First-principles data

With DFT (PBEsol), we obtain for the (101) surface of SrNi4In2 (I4/mcm) (5.5 Å film) a surface energy of 1.22 J/m². With mBEEF, we obtain for the (10-11) surface of Pd2AuBi4 (R-3m) (11.8 Å film) (remark: doubtful: it includes the strain energy of another functional's geometry) a surface energy of 0.46 J/m². With rVV10, we obtain for the (110) surface of rock-salt SrS (Fm-3m) (6.3 Å film) (remark: doubtful: it includes the strain energy of another functional's geometry) a surface energy of 1.07 J/m². With r²SCAN+SOC, we obtain for the (100) surface of In2Ga3AsSb4 (Imm2) (4.4 Å film) (remark: doubtful: it includes the strain energy of another functional's geometry) a surface energy of 0.41 J/m². With PET-OMAD-S (machine-learned potential), we obtain for the Sc4Ir2Rh (0001) surface (No. 166) (14.6 Å slab) a surface energy of 1.14 J/m². With HSE06 hybrid DFT, we obtain for the CoNi2Cu (11-20) surface (No. 166) (4.9 Å slab) (remark: doubtful: it includes the strain energy of another functional's geometry) a surface energy of 1.53 J/m². Calculations on the SrMgHfPt2 (100) surface (No. 119) (6.5 Å slab) with r²SCAN+SOC (remark: doubtful: it includes the strain energy of another functional's geometry) yield a surface energy of 1.24 J/m². Calculations on the NaRuPb2O6 (001) surface (No. 14) (4.0 Å slab) with HSE06 hybrid DFT (remark: doubtful: it includes the strain energy of another functional's geometry) yield a surface energy of 0.63 J/m².